Simulation summary

- Hf5Ru4Ni (space group P4/mmm): r²SCAN N(E) within ~0.2 eV of EF 0.567 states/eV per atom
- TaWMo4 (space group Cmmm): r²SCAN N(E) within ~0.2 eV of EF 0.451 states/eV per atom
- (1 0 0)-oriented AuCu2Zn surface (space group I-4m2), 9.4 Å film: optB88-vdW (remark: doubtful) N(E) within ~0.2 eV of EF 0.261 states/eV per atom
- Co3Pd (space group I4/mmm), (100) surface, 7.2 Å film: HSE06 (remark: doubtful: the run may have ended in a false, metastable or unconverged electronic or spin state) N(E) within ~0.2 eV of EF 0.254 states/eV per atom, spin polarization around the Fermi energy -18.95 %, largest local magnetic moment (spin contribution) 2.262 μB
- (1 1 0)-oriented Fe2Co surface (space group I4/mmm), 5.9 Å film: GGA-PBEsol N(E) within ~0.2 eV of EF 0.880 states/eV per atom, spin polarization around the Fermi energy -59.05 %, largest local magnetic moment (spin contribution) 2.792 μB
- Mg2Rh2Zn (space group P4/mbm): HSE12s (remark: doubtful) N(E) within ~0.2 eV of EF 0.292 states/eV per atom
- FeIr2Pt, thin (100)-oriented layer, about 8 Å thick: HSE06 N(E) within ~0.2 eV of EF 0.480 states/eV per atom, spin polarization around the Fermi energy 2.35 %, largest local magnetic moment (spin contribution) 3.630 μB
- NiAs-type NbS: r²SCAN+D3(BJ)-ATM N(E) within ~0.2 eV of EF 0.643 states/eV per atom, average electron speed at the Fermi level 5.612 10⁵ m/s
- (11-20)-oriented Ca4Ag2ZnGa surface (space group R-3m), 7.7 Å film: GAM (remark: doubtful) N(E) within ~0.2 eV of EF 0.854 states/eV per atom
- YbPt3 (space group Pm-3m): r²SCAN+rVV10 N(E) within ~0.2 eV of EF 0.917 states/eV per atom, average electron speed at the Fermi level 4.236 10⁵ m/s
- Cu3Sn, (001) film, about 10 Å thick, with Ti for the outermost Sn: optB88-vdW N(E) within ~0.2 eV of EF 0.721 states/eV per atom
- (0 1 0)-oriented Zr3C2O surface (space group C2/m), 9.8 Å film: AM05 N(E) within ~0.2 eV of EF 0.411 states/eV per atom
- (0 1 0)-oriented Mg2Y3Au3In surface (space group Amm2), 6.5 Å film: r²SCAN N(E) within ~0.2 eV of EF 0.959 states/eV per atom
- V2Sn (space group I4/mmm): r²SCAN N(E) within ~0.2 eV of EF 0.637 states/eV per atom, average electron speed at the Fermi level 3.373 10⁵ m/s
- La2AuGe (space group P4/mmm): HSE06 N(E) within ~0.2 eV of EF 0.617 states/eV per atom, average electron speed at the Fermi level 4.516 10⁵ m/s
- (0001)-oriented Au2Sb surface (space group P63/mmc), 17.1 Å film: rVV10 N(E) within ~0.2 eV of EF 0.480 states/eV per atom
- (10-11)-oriented Co2AgSn4 surface (space group R-3m), 10.7 Å film: HISS N(E) within ~0.2 eV of EF 0.470 states/eV per atom
- WTiSi2 (space group Pmn21): rev-vdW-DF2 N(E) within ~0.2 eV of EF 0.475 states/eV per atom
- Co, thin (0001)-oriented layer, about 10 Å thick, with Fe for the outermost Co: GGA-PBEsol N(E) within ~0.2 eV of EF 1.137 states/eV per atom, spin polarization around the Fermi energy -46.32 %, largest local magnetic moment (spin contribution) 2.292 μB
- (0 0 1)-oriented ThCrS3 surface (space group Pnma), 5.8 Å film: GGA-PBEsol (remark: not the ground state) N(E) within ~0.2 eV of EF 0.395 states/eV per atom, spin polarization around the Fermi energy 54.43 %, largest local magnetic moment (spin contribution) 3.049 μB
- (1 0 0)-oriented Ti2PdSi2 surface (space group P4/mbm), 9.3 Å film: optB86b-vdW N(E) within ~0.2 eV of EF 0.868 states/eV per atom
- MoPtNi2 (space group I4/mmm), (100) surface, 7.5 Å film: GGA-PBEsol N(E) within ~0.2 eV of EF 0.890 states/eV per atom
- (10-10)-oriented Ti6PtGe2 surface (space group P-62m), 12.4 Å film: r²SCAN+SOC N(E) within ~0.2 eV of EF 1.191 states/eV per atom
- Pt4AuSn (space group P21/m), (001) surface, 6.9 Å film: r²SCAN+SOC N(E) within ~0.2 eV of EF 0.757 states/eV per atom
- WRu3Al2, thin (110)-oriented layer, about 8 Å thick ({110} on the underlying cubic axes), with Ni for the outermost Al: HSE06 N(E) within ~0.2 eV of EF 0.524 states/eV per atom
- (1 0 0)-oriented Ni4Cu3Al surface (space group I4/mmm), 5.4 Å film: r²SCAN N(E) within ~0.2 eV of EF 0.817 states/eV per atom
- NpPd2Si2 (space group I4/mmm): GGA-PBEsol (remark: not the ground state) N(E) within ~0.2 eV of EF 1.829 states/eV per atom, spin polarization around the Fermi energy 61.58 %, largest local magnetic moment (spin contribution) 3.411 μB
- Ti4Al5 (space group I4/mmm): OFR2 N(E) within ~0.2 eV of EF 0.792 states/eV per atom
- CrCo3, (0001) film, about 8 Å thick: PBEsol+SOC (remark: doubtful) N(E) within ~0.2 eV of EF 1.009 states/eV per atom, largest local magnetic moment (spin contribution) 2.012 μB, maximum absolute local orbital moment 0.050 μB
- (10-11)-oriented CoNi surface (space group P-3m1), 4.1 Å film: GGA-PBEsol N(E) within ~0.2 eV of EF 1.508 states/eV per atom, spin polarization around the Fermi energy -78.05 %, largest local magnetic moment (spin contribution) 1.838 μB
- Fe4Co3 (space group R-3m): HSEsol N(E) within ~0.2 eV of EF 0.262 states/eV per atom, spin polarization around the Fermi energy -18.32 %, largest local magnetic moment (spin contribution) 3.210 μB
- (1 0 0)-oriented CeNi2P2 surface (space group I4/mmm), 7.8 Å film: r²SCAN N(E) within ~0.2 eV of EF 0.712 states/eV per atom, spin polarization around the Fermi energy 15.80 %, largest local magnetic moment (spin contribution) 0.960 μB